Computed values

Task: estimate the HSE06-D3(BJ)//r²SCAN+rVV10 result for the reaction Si-H* + InMe3 → Si-InMe2* + CH4 (ligand exchange on a hydrogen-ended surface) on (110) face of silicon with one hydrogen atom chemisorbed on every outermost atom (lateral cell size 1.25 nm²) (remark: not checked against measurements).
Answer: initial-state adsorption energy ΔE_ads (negative if energetically favourable) -0.56 eV, net energy change from isolated reactants to isolated products -1.35 eV, pre-desorption reaction energy E_rxn (vs. separated reactants) -1.47 eV and ΔE_des (gaseous product) 0.12 eV

Q: What does DFT-HSE06 give for the F_i-Ga_Ge complex in α-Ge (at the measured lattice, charge 0, C1 but nearly Cs symmetry, local vibrational mode: the 2nd highest of 2)?
A: The ω_harm (64-site cell, 1 k-point) is 312 1/cm.

Q: What does DFT-HSE06 give for a Si atom (bonded to 1 O at 1.62 Å and 3 Si at 2.30 to 2.31 Å; bonded to the added O; 7.4 Å into the Si from the interface) at interstitial O (charge 0; 8.1 Å into the Si from the interface) in a stack of SiO2 on Si(001) under 1.5% biaxial compression (remark: one small model of the interface)?
A: The ground-state IAO charge of Si is 0.55 e.

Q: What does DFT-PBEsol give for interstitial Co diffusion in m-ZrO2 (path: the lowest for long-range travel along one line, charge +2) (remark: a change of spin could lower the barrier; a rival form or path lies close; the supercell may bias an open shell's anisotropy; not checked against measurements)?
A: The dE_m/dε for in-plane biaxial strain, (001) plane (ε > 0 in tension) is -97 meV/% and the strain sensitivity of the diffusion (migration) barrier, ∂Em/∂ε, uniaxial stress along [100], tension positive is 23 meV/%.